First-principles data

When C on Ga's site with added H near the interface of Si3N4 on the polar faces of GaN (0.5 Å into the GaN from interface 1, the Ga face, (0001), of GaN against Si3N4) is calculated with TASK (remark: one site in one model; includes a wider rearrangement of the stack; the same calculation in HSE06 missed its lab check), the +2/0 trap level above the GaN valence band edge is 1.69 eV and the 0/-1 trap level above the GaN valence band edge is 2.84 eV.